First-principles data

1. orthorhombic BeMgTe2 (space group Pmn2_1, No. 31): r²SCAN+rVV10 rms displacement of Mg along the a axis at 298 K 0.131 Å, RMS atomic displacement (Mg, b axis, 298 K) 0.120 Å, Mg c-axis RMS displacement at 298 K 0.127 Å, rms displacement of Be along the a axis at 298 K 0.117 Å, RMS atomic displacement (Be, b axis, 298 K) 0.114 Å, Be c-axis RMS displacement at 298 K 0.114 Å
2. rhombohedral In4CdP4Se (space group R3m, No. 160): r²SCAN+rVV10 Cd c-axis RMS displacement at 298 K 0.121 Å, rms displacement of Cd perpendicular to c at 298 K 0.145 Å, In c-axis RMS displacement at 298 K 0.110 Å, rms displacement of In perpendicular to c at 298 K 0.106 Å, P c-axis RMS displacement at 298 K 0.104 Å, rms displacement of P perpendicular to c at 298 K 0.101 Å
3. PtP2S6 (space group R3): r²SCAN+rVV10 Pt c-axis RMS displacement at 298 K 0.101 Å, rms displacement of Pt perpendicular to c at 298 K 0.073 Å, P c-axis RMS displacement at 298 K 0.105 Å, rms displacement of P perpendicular to c at 298 K 0.082 Å, S c-axis RMS displacement at 298 K 0.123 Å, rms displacement of S perpendicular to c at 298 K 0.095 Å
4. monoclinic VHfSi2O7 (space group C2, No. 5): r²SCAN+U rms displacement of Hf along the a axis at 298 K 0.058 Å, RMS atomic displacement (Hf, b axis, 298 K) 0.056 Å, Hf c-axis RMS displacement at 298 K 0.058 Å, rms displacement of V along the a axis at 298 K 0.070 Å, RMS atomic displacement (V, b axis, 298 K) 0.063 Å, V c-axis RMS displacement at 298 K 0.073 Å
5. orthorhombic Pt3Rb2S4 (space group Fmmm, No. 69): r²SCAN+rVV10 rms displacement of Rb along the a axis at 298 K 0.166 Å, RMS atomic displacement (Rb, b axis, 298 K) 0.167 Å, Rb c-axis RMS displacement at 298 K 0.146 Å, rms displacement of Pt along the a axis at 298 K 0.117 Å, RMS atomic displacement (Pt, b axis, 298 K) 0.105 Å, Pt c-axis RMS displacement at 298 K 0.127 Å
6. rhombohedral NaSr3Be3B3O9F4 (space group R3m, No. 160): r2SCAN meta-GGA B c-axis RMS displacement at 298 K 0.088 Å, rms displacement of B perpendicular to c at 298 K 0.086 Å, O c-axis RMS displacement at 298 K 0.124 Å, rms displacement of O perpendicular to c at 298 K 0.098 Å, F c-axis RMS displacement at 298 K 0.106 Å, rms displacement of F perpendicular to c at 298 K 0.105 Å
7. monoclinic Zn2MgO3 (space group Cc, No. 9): r2SCAN meta-GGA rms displacement of Mg along the a axis at 298 K 0.081 Å, RMS atomic displacement (Mg, b axis, 298 K) 0.080 Å, Mg c-axis RMS displacement at 298 K 0.080 Å, rms displacement of Zn along the a axis at 298 K 0.084 Å, RMS atomic displacement (Zn, b axis, 298 K) 0.084 Å, Zn c-axis RMS displacement at 298 K 0.085 Å
8. Na4FePtO6 (space group C2): r²SCAN+U rms displacement of Pt along the a axis at 298 K 0.054 Å, RMS atomic displacement (Pt, b axis, 298 K) 0.054 Å, Pt c-axis RMS displacement at 298 K 0.060 Å, rms displacement of O along the a axis at 298 K 0.077 Å, RMS atomic displacement (O, b axis, 298 K) 0.077 Å, O c-axis RMS displacement at 298 K 0.078 Å
9. InSbSe (space group Cm): r²SCAN+rVV10 rms displacement of Se along the a axis at 298 K 0.141 Å, RMS atomic displacement (Se, b axis, 298 K) 0.119 Å, Se c-axis RMS displacement at 298 K 0.126 Å
10. orthorhombic Sr2GeSe2S2 (space group Ama2, No. 40): r²SCAN+rVV10 rms displacement of Sr along the a axis at 298 K 0.122 Å, RMS atomic displacement (Sr, b axis, 298 K) 0.121 Å, Sr c-axis RMS displacement at 298 K 0.114 Å, rms displacement of Ge along the a axis at 298 K 0.093 Å, RMS atomic displacement (Ge, b axis, 298 K) 0.101 Å, Ge c-axis RMS displacement at 298 K 0.091 Å
11. AgMgAsO4 (space group I-4): r2SCAN meta-GGA O c-axis RMS displacement at 298 K 0.139 Å, rms displacement of O perpendicular to c at 298 K 0.118 Å
12. orthorhombic AlNaP2S6 (space group Fdd2, No. 43): r2SCAN meta-GGA rms displacement of P along the a axis at 298 K 0.118 Å, RMS atomic displacement (P, b axis, 298 K) 0.104 Å, P c-axis RMS displacement at 298 K 0.095 Å, rms displacement of S along the a axis at 298 K 0.132 Å, RMS atomic displacement (S, b axis, 298 K) 0.120 Å, S c-axis RMS displacement at 298 K 0.114 Å
13. monoclinic TiRhMnSe4 (space group Cm, No. 8): r2SCAN meta-GGA rms displacement of Mn along the a axis at 298 K 0.105 Å, RMS atomic displacement (Mn, b axis, 298 K) 0.110 Å, Mn c-axis RMS displacement at 298 K 0.111 Å, rms displacement of Rh along the a axis at 298 K 0.095 Å, RMS atomic displacement (Rh, b axis, 298 K) 0.080 Å, Rh c-axis RMS displacement at 298 K 0.100 Å
14. monoclinic SnAuAgBaSe4 (space group C2, No. 5): r²SCAN+rVV10 rms displacement of Au along the a axis at 298 K 0.153 Å, RMS atomic displacement (Au, b axis, 298 K) 0.144 Å, Au c-axis RMS displacement at 298 K 0.128 Å, rms displacement of Sn along the a axis at 298 K 0.113 Å, RMS atomic displacement (Sn, b axis, 298 K) 0.124 Å, Sn c-axis RMS displacement at 298 K 0.107 Å
15. tetragonal InFeCu2Se4 (space group I-42m, No. 121): r2SCAN meta-GGA Cu c-axis RMS displacement at 298 K 0.138 Å, rms displacement of Cu perpendicular to c at 298 K 0.130 Å, Fe c-axis RMS displacement at 298 K 0.106 Å, rms displacement of Fe perpendicular to c at 298 K 0.106 Å, In c-axis RMS displacement at 298 K 0.115 Å, rms displacement of In perpendicular to c at 298 K 0.113 Å
16. AgCdAlTe3 (space group Cm): r²SCAN+rVV10 rms displacement of Al along the a axis at 298 K 0.123 Å, RMS atomic displacement (Al, b axis, 298 K) 0.124 Å, Al c-axis RMS displacement at 298 K 0.123 Å, rms displacement of Te along the a axis at 298 K 0.129 Å, RMS atomic displacement (Te, b axis, 298 K) 0.136 Å, Te c-axis RMS displacement at 298 K 0.127 Å